Formula & System & Theory & Remark & Result \\
\hline
initially clean β-Si$_{3}$N$_{4}$(10$\bar{1}$0) with 3.0 N/nm² replaced by Cl (3 Cl per N) & 1.32 nm² slab cell & r²SCAN+rVV10 & a rebuilt layer, which a real surface needn't reach; from a provisional projection; this coverage is unstable against its neighbours, or a lower structure was missed & initial mean ICOHP of the Si–N back bonds that survive modification, for surface Si that ends up lifted and bonded to 1 added Cl -9.23 eV; ⟨ICOHP⟩ of intact Si–N back bonds after modification (lifted surface Si carrying 1 added Cl) -7.50 eV \\
AlN(0001) surface precovered with 3/4 ML NH$_{2}$ and 1/4 ML NH$_{3}$ atop Al, with 8.0 HF per nm² then adsorbed & 1.00 nm² slab cell & r²SCAN+rVV10 & from a provisional projection; the polar slab has an unscreened field & mean ICOHP of the intact Al–N back bonds before modification, for surface Al bonded to 1 F of the added atoms -5.61 eV; bond-averaged ICOHP for intact back bonds from surface Al with 1 added F to neighboring N, after modification -5.64 eV \\